- (111) surface of aluminum, initially bare, with 14.5 oxygen atoms added per square nanometer, recoil ejection of Al from the surface, Al kicked along the outward surface normal, bonded to the surface by 9 Al-Al and 3 Al-O bonds, 0.72 Å beneath the topmost atom, 0.83 nm² supercell, T = 0 K: r2SCAN molecular dynamics (remark: not checked against measurements) outward kinetic energy of the emitted aluminum atom far from the surface, estimated for a recoil of 10.19 eV 0.10 eV, outward kinetic energy of the emitted aluminum atom far from the surface, estimated for a recoil of 11.59 eV 2.08 eV